Simulation summary

the gas-phase reaction GaMe2(iPr) → GaHMe2 + propene was studied in ωB97M-V//PBE0-D3(BJ) (remark: not checked against measurements), where its reaction enthalpy at 298 K equals 92.2 kJ mol⁻¹, its ΔG (298 K, 1 bar) equals 47 kJ mol⁻¹, its ΔG (500 K, 1 bar) equals 14 kJ mol⁻¹ and its ΔG (700 K, 1 bar) equals -18 kJ mol⁻¹.